Simulation summary

[HSE] polar orthorhombic hafnium(IV) oxide (#29), (Ti(Hf)–Oᵢ) defect complex, charge +1, spin 1/2, about C1 symmetry, nucleus: O with 1 O at 1.31 Å, 1 Ti at 2.05 Å and 1 Hf at 2.25 Å, part of the defect, 1.31 Å from the atom with the most spin (remark: this charge is never the stable one; the electron may be partly the host's own): p-orbital spin population in the atom's PAW sphere = 0.322 electrons
[r²SCAN] beta-Si3N4 (P63/m), Pb on Si's site, neutral: Pb displacement from the ideal lattice site = 0.11 angstrom
[r²SCAN] non-crystalline In-Ga oxide of metal composition In:Ga = 1:5, O atom (neighbours Ga at 1.88 Å (which has 5 O), Ga at 1.89 Å (5 O), Ga at 1.98 Å (4 O); 2.93 Å from the defect) at an O vacancy (charge 0; the missing O was bonded to 3 Ga; nearest metals Ga at 1.4 Å, Ga at 1.7 Å, Ga at 2.8 Å, Ga at 3.1 Å and Ga at 3.3 Å) (remark: such values missed their lab check; a learned potential made the glass; includes a lasting rearrangement of the glass): ¹⁷O C_Q = 4.04 MHz, asymmetry parameter of the nuclear quadrupole interaction = 0.37
[GGA-PBEsol] bare Ir(111), band of the skeletal bend at CH bonded to two C and Ir (mixed with the C-C stretch of CH3 bonded to C; the lower in wavenumber of 2 such; one mode per cell) at the reacting site after the step Pt(MeCp)Me3 → Pt(MeCp)Me2* + Me*, 1.0 nm² cell (remark: such values missed their lab check in r2SCAN+rVV10; other bonds also changed, which the equation doesn't show; the product may have lower forms): vibrational frequency in the harmonic approximation = 610 cm-1
[PBEsol on rescaled r2SCAN geometries] cubic Rh (elemental rhodium) (#225), freestanding 1.21-nm-thick (110)-oriented thin film, 9 atomic layers, with 9.8 H atoms/nm² adsorbed in an ordered layer on the top face, 300 K, current along [001] (remark: not checked against measurements; functionals differ widely on its moments): ballistic electrical conductance per unit width with a rigid -0.2 eV shift of the Fermi level = 18.3 G₀/nm, ballistic electrical conductance per unit width with a rigid -0.1 eV shift of the Fermi level = 19.0 G₀/nm, ballistic electrical conductance per unit width with a rigid +0.1 eV shift of the Fermi level = 20.4 G₀/nm, ballistic electrical conductance per unit width with a rigid +0.2 eV shift of the Fermi level = 23.6 G₀/nm
[HISS] an O vacancy with added N near the interface of amorphous HfO2 on amorphous Al2O3, 0.1 Å into the amorphous Al2O3 from interface 1 (remark: one site in one model; the glass itself may hold the carrier; the defect moves or rebonds away from this site; a nearby site is lower; a lower state of another sort isn't counted; includes a wider rearrangement of the stack; an unsure charge correction; its depth differs with its charge; the same calculation in HSE06 missed its lab check): Fermi level above the amorphous HfO₂ VBM at which charge states +5 and +4 have equal formation energy = 0.87 eV
[rev-vdW-DF2] bilayer of H-MoSeTe (Te-Mo-Se from the bottom) on H-MoSeTe (Se-Mo-Te from the bottom) in AbA AbA stacking, sites lettered from the bottom, anions in capitals (remark: not checked against measurements; sensitive to the choice of valence shells): total energy referenced to the AbA BcB-stacked structure = 75.82 meV per unit cell, interlayer distance between facing atomic planes = 4.180 angstrom
[ωB97M-V/C-PCM//B3LYP-D4] aqueous-phase reaction in which the HO₂⁻ anion oxidizes the Si-H bond of a Si(SiH₃)₃-H cluster used to model silicon, 6 further explicit waters, etchant at 1 mol/L, one-step oxidation (remark: this method missed its lab check; the change with temperature is unreliable; probably too high, as this functional overestimates saddles with a long O-O bond): log10 of the pseudo-first-order Eyring rate constant per bond in s⁻¹ at 80 °C and 1 mol/L etchant = -2.9
[one-shot HSE06 on r2SCAN+rVV10 orbitals and geometries] free-standing (-111) slab of monoclinic (P21/c) Hf₀.₅Zr₀.₅O₂ with 5 cation layers, Hf and Zr in alternate planes, with 5 H2O taken up on each face per 44 Å² cell (remark: not checked against measurements; some molecules are loosely bound and turn easily; sensitive to the arrangement of H; the k-mesh can miss a band edge): electron affinity E_vac − EC (bulk EC, lower of the two faces' vacuum levels) = 0.95 eV
[r²SCAN] P on Si's site with added H near the interface of HfO2 on Si(001), 0.4 Å into the Si from interface 1, the upper (001) face of Si against HfO2 (remark: one site in one model; includes a wider rearrangement of the stack; the passivant doesn't stay bonded at the defect; not checked against measurements): binding energy (positive = bound) relative to interstitial H located 7.9 Å into the Si, with the Fermi level at the Si valence band maximum = 0.56 eV
[ωB97X-D3(BJ)] transition state of the gas-phase abstraction ScCp2Cl + H → ScCp2 + HCl, doublet path: Sc-Cl distance (breaking bond) = 2.81 angstrom, breaking-bond Sc-Cl MBO = 0.28, H···Cl separation in the nascent bond = 1.29 angstrom, Mayer bond order of the forming H-Cl bond = 0.92
[DD-r2SCAN] rhombohedral perovskite lanthanum aluminium oxide, Co(Al) defect, net spin 1 μB at charge +1 and 0 μB at charge 0 (remark: a lower electronic state was found; such values missed their lab check): 0 K emission peak width (FWHM) for capture of a CBM electron by the +1 charge state = 0.53 eV
[r²SCAN] non-crystalline Ga-Zn oxide of metal composition Ga:Zn = 2:1, O atom (bonded to 2 Ga and 1 Zn; 2.71 Å from the defect) at interstitial H (charge +1; as a hydroxyl; nearest metals Ga at 2.3 Å, Ga at 2.4 Å, Ga at 2.6 Å, Ga at 3.3 Å and Ga at 3.3 Å) (remark: such values missed their lab check; a learned potential made the glass; the sign means little, as η is near 1): ¹⁷O C_Q = -4.08 MHz, asymmetry parameter of the nuclear quadrupole interaction = 0.99
[ωB97M-V/SMD//B3LYP-D4] wet chemical oxidation of the Ga-Sb bond in GaSb (cluster model Ga(OH)₂(H₂O)-SbH₂) by aqueous H₂O₂, 3 further explicit waters, etchant at 1 mol/L, multistep oxidation (remark: this method missed its lab check; B3LYP-D4 and ωB97M-V disagree, so the saddle may be misplaced; probably too high, as this functional overestimates saddles with a long O-O bond; the metal has fewer neighbors than in many solids, so may react far more easily than its film; the metal may hold too few waters; ωB97M-V's barriers on metals are below measured ones): log10 of the pseudo-first-order Eyring rate constant per bond in s⁻¹ at 25 °C and 1 mol/L etchant = -5.8
[LAK on r2SCAN geometries] amorphous In-Zn oxide (In:Zn = 5:1), H atom (of a hydroxyl; nearest O at 0.969 and 2.55 Å; its O has Zn at 2.17 Å (which has 5 O), In at 2.19 Å (5 O), In at 2.34 Å (6 O)) at interstitial H (charge +1; as a hydroxyl; nearest metals Zn at 2.5 Å, In at 2.6 Å, In at 2.6 Å, In at 3.0 Å and Zn at 3.2 Å) (remark: such values missed their lab check, which had only other elements; a learned potential made the glass): nuclear quadrupole coupling constant C_Q of ²H = 0.299 MHz, asymmetry parameter of the nuclear quadrupole interaction = 0.04
[harmonic transition-state theory on r2SCAN+rVV10//rev-vdW-DF2] the reaction CoH(PF3)4* → Co(PF3)4* + H* on Co/Si-terminated CoSi(100) precovered with 2.6 PF3 per nm², 1.56 nm² cell (remark: the same calculation in rev-vdW-DF2 missed its lab check on clean surfaces' barriers; the slab's lower magnetic state isn't used; may be too fast, as any rise to the separated fragments isn't counted): log10 of the probability of reaction per impinging gas molecule at 300 °C, provided the layer does not block it = -1.8